Simulation summary

## PdIn deposited on Ga₂AsP(001)
r2SCAN with HSE06 band edges results
remark: this method failed a lab check: a barrier's change between two contacts on one III–V crystal; this method failed a lab check: a barrier's change between two nitrides or other such compounds on Si or Ge
barrier height Φ_Bn: 1.14 eV
barrier height Φ_Bp: 0.67 eV

## NiSi deposited on Si(110), with segregated S
DFT (r2SCAN) results
interface energy per unit area: 1.08 J/m²

## Pt₂Si deposited on Si(100), with segregated Ge
DFT (r2SCAN) results
interface energy per unit area: 0.63 J/m²

## indium replacing silicon at the interface of C54 TiSi₂(311) on Si(111), at a coverage of 1.3 × 10¹⁴ atoms cm⁻²
DFT (r2SCAN) results
remark: the contact is strongly strained; the reference site may not be converged; an idealized interface; this method failed its lab check
interface segregation energy E_seg with respect to bulk Si: -1.37 eV
segregation energy referenced to the C54-TiSi₂ interior (negative favours the interface): -1.18 eV
partition energy E_part, TiSi₂ (C54) vs. silicon, positive if the dopant prefers Si: -0.19 eV

## SiO₂(001) [I4̄2d] with a Ga₂AsP(001) [P4̄m2] [zincblende (100)] overlayer
r2SCAN+rVV10 results
minimum atom–atom distance between film and substrate: 1.80 Å

## Au(111) [Fm3̄m] with a La₂Zr₂O₇(110) [Fd3̄m] overlayer
r2SCAN+rVV10 results
remark: this method missed its lab check
film's through-thickness static dielectric constant κ: 28.0

## ZnSnP₂(110) [I4̄2d] deposited on ScPtSb(110) [F4̄3m]
r2SCAN+rVV10 with HSE06 band edges results
valence band offset of ZnSnP₂ with respect to ScPtSb: -0.72 eV
conduction band offset of ZnSnP₂ with respect to ScPtSb: 0.21 eV

## Al_Ge at the TiGe₂(010)/Ge(001) interface, at a coverage of 1.24 × 10¹⁴ atoms cm⁻²
DFT (r2SCAN) results
remark: the contact is strongly strained; an idealized interface; this method failed its lab check
energy of the substitutional solute deep inside the Ge region, relative to the primary interface site: 0.51 eV
energy change on moving the dopant from the main interface site to the Ge lattice site in the seventh atomic layer on the Ge side: 0.46 eV
relative energy (Ge site in the 3rd Ge atomic layer vs. main interface site): 0.25 eV
site energy when replacing a host atom in the second germanium atomic layer, with the main interface site taken as zero: 0.00 eV
energy on the substitutional site in the first atomic layer of Ge relative to the main interface site: 0.01 eV
energy at the Ge site in the second atomic layer of TiGe₂ relative to the main interface site: 0.08 eV